First-principles data

Task: estimate the DFT-r2SCAN result for a (110)-oriented surface of Pt5Ni4 [I4/mmm] (5.7 Å thick film).
Answer: surface energy 2.03 J/m2

Task: estimate the PET-OMat-S (machine-learned potential) result for a (001)-oriented surface of MoPt2 [Immm] (8.3 Å thick film).
Answer: surface energy 2.11 J/m2

Q: What does DFT-PBEsol give for a (11-20)-oriented surface of LiVSe2 [R3m] (6.7 Å thick film)?
A: The surface energy is 0.96 J/m2.

Q: What does vdW-DF-C09 give for a (001)-oriented surface of Ti4VN4 [I4/m] (6.3 Å thick film) (remark: doubtful: it includes the strain energy of another functional's geometry)?
A: The surface energy is 2.12 J/m2.

Q: What does DFT-r2SCAN give for the (110) surface of V3AsN [Cmcm] (5.9 Å film)?
A: The surface energy is 1.91 J/m2.

Task: estimate the DFT-HSE06 result for a (010)-oriented surface of Sc2Ni2Zn [Immm] (7.7 Å thick film) (remark: doubtful: it includes the strain energy of another functional's geometry).
Answer: surface energy 1.76 J/m2

Task: estimate the DFT-PBEsol result for a (110)-oriented surface of Ta4MoCr [P4/mmm] (6.7 Å thick film).
Answer: surface energy 2.88 J/m2

Task: estimate the r2SCAN-L result for the (101) surface of Sc2TiRh3 [P4/mmm] (11.9 Å film) (remark: doubtful: it includes the strain energy of another functional's geometry).
Answer: surface energy 1.99 J/m2